ωB97M-V/SMD//B3LYP-D4 predicts that the second transition state for Si–Ge bond cleavage in Si(GeH3)(OH)2-GeH3 (SiGe cluster model) by HCl in aqueous solution (3 further explicit waters, etchant at 1 mol/L, its parts already together, direct path with no adduct; at this point: 2 H transfers) has an IAO net charge q(Si) of the central atom of 1.37 e and an intrinsic atomic orbital (IAO) charge of the departing germanium of -0.16 e.